r²SCAN+rVV10 run on bare ruthenium(0001), 1-hexyne adsorbed, 1.01 nm² supercell finished: nearest-neighbour distance from the molecule's C to surface Ru = 2.13 Å, adsorption-induced strain of the molecule's most stretched C–C bond = 19 %, Q_Bader(adsorbate) = -0.67 e